{"compound": "hexagonal Hf2OsAl3", "space_group": "P63/mmc", "method": "MS0", "electronic density of states near the Fermi level (within about 0.4 eV) [states/eV per atom]": 0.604}
{"compound": "tetragonal SrCdBiH", "space_group": "P4/nmm", "method": "r2SCAN", "electron band mass [m_e]": 0.19}
{"compound": "monoclinic ZrSnS2Te2", "space_group": "Cc", "method": "HSE06", "calculated band gap [eV]": 0.00}
{"compound": "orthorhombic CeGdNiZn3", "space_group": "Pmm2", "system": "periodic 1/1 multilayer", "method": "PET-OMat-S (machine-learned potential)", "ΔEf [eV per atom]": -0.35}
{"compound": "AgAlSe2", "space_group": "Pmn21", "experimental value": "AgAlSe2 (chalcopyrite, I-42d): band gap = 2.55 eV", "method": "HSE06", "calculated band gap [eV]": 0.77}
{"compound": "trigonal SrCaAu2Bi2", "space_group": "P3m1", "system": "periodic 1/1 multilayer", "method": "HSE06", "electronic density of states near the Fermi level (within about 0.4 eV) [states/eV per atom]": 0.050}
{"compound": "hexagonal Zr2CuAs2", "space_group": "P63/mmc", "method": "r2SCAN", "ΔEf [eV per atom]": -0.92}
{"compound": "chalcopyrite AgGaS2", "space_group": "I-42d", "experimental value": "formation enthalpy = -302.8 kJ/mol, or -0.7846 eV/atom (298 K, EMF)", "method": "SCAN", "remark": "doubtful: it includes the strain energy of another functional's geometry", "ΔEf [eV per atom]": -0.60}
{"compound": "monoclinic LaYTa2O8", "space_group": "P2/c", "system": "periodic 2/2 multilayer", "method": "PBEsol", "electron band mass [m_e]": 1.80}
{"compound": "tetragonal Hf2AuIn", "space_group": "I4/mmm", "method": "rVV10", "remark": "doubtful: it includes the strain energy of another functional's geometry", "ΔEf [eV per atom]": -0.25}
{"compound": "rhombohedral Cu3Ag3In2", "space_group": "R-3m", "system": "periodic 1/1 multilayer", "method": "WC", "electronic density of states near the Fermi level (within about 0.4 eV) [states/eV per atom]": 0.309}
{"compound": "tetragonal TaNbMo8", "space_group": "P4/m", "system": "periodic 1/1 multilayer", "method": "SevenNet-0 (machine-learned potential)", "B0 [GPa]": 232}
{"compound": "ZrMnGeC", "space_group": "P-6m2", "method": "MS1", "calculated band gap [eV]": 0.00}
{"compound": "orthorhombic GdYRu2Pd2", "space_group": "Pmma", "system": "periodic 2/2 multilayer", "method": "r2SCAN", "magnetization M [μB per atom]": 1.18}
{"compound": "trigonal CVMo", "space_group": "P3m1", "system": "periodic 3/3 multilayer", "method": "AM05", "mean atomic volume [A^3/atom]": 11.5}
{"compound": "Lu2BiO2", "space_group": "I4/mmm", "method": "PBEsol", "mean atomic volume [A^3/atom]": 18.7}